First-principles data

Q: What does r2SCAN+rVV10//rev-vdW-DF2 give for the reaction MoI2* → MoI* + I* on Mo(321) (remark: the same calculation in rev-vdW-DF2 missed its lab check; DFT didn't follow the whole path)?
A: The reaction barrier measured from the adsorbed reactant is 0.28 eV.

Task: estimate the optB88-vdW//rev-vdW-DF2 result for the reaction CH* → C* + H* on Si-terminated PtSi(011) (axes b < a < c) (remark: the same calculation in rev-vdW-DF2 missed its lab check; the surface itself rearranges).
Answer: reaction barrier measured from the adsorbed reactant 2.11 eV

Task: estimate the RPBE//rev-vdW-DF2 result for decomposition of adsorbed CCO to adsorbed CO and adsorbed atomic carbon on the Ru(10-15) surface.
Answer: reaction barrier measured from the adsorbed reactant 0.44 eV

Q: What does rev-vdW-DF2 give for CHNH* → CH* + NH* on Al-terminated Al3Ti(110) (remark: this method missed its lab check)?
A: The reaction barrier measured from the adsorbed reactant is 0.53 eV.

Task: estimate the rev-vdW-DF2 result for the reaction SiFI3* → SiFI2* + I* on Si-terminated CoSi2(111) (remark: this method missed its lab check).
Answer: reaction barrier measured from the adsorbed reactant 0.56 eV and Ea,app (from the gas-phase reactant) -0.10 eV

Q: What does optB88-vdW//rev-vdW-DF2 give for the decomposition of surface-bound (CH3)3CNH2 to surface-bound CH3C(CH2)(CH3)NH2 and hydrogen adatom on Ni(111) (remark: the same calculation in rev-vdW-DF2 missed its lab check)?
A: The reaction barrier measured from the adsorbed reactant is 0.89 eV and the Ea,app (from the gas-phase reactant) is -0.44 eV.

Q: What does rev-vdW-DF2 give for the decomposition of surface-bound CO2 to surface-bound CO and oxygen adatom on Ir(211) (remark: this method missed its lab check)?
A: The reaction barrier measured from the adsorbed reactant is 0.40 eV and the Ea,app (from the gas-phase reactant) is -0.23 eV.

Q: What does RPBE//rev-vdW-DF2 give for the reaction CH3C(N)NC(CH2)CH2* → CH2C(CH2)NC(CH2)N* + H* on Ni-terminated δ-Ni2Si(100) (axes b < a < c)?
A: The reaction barrier measured from the adsorbed reactant is 1.52 eV.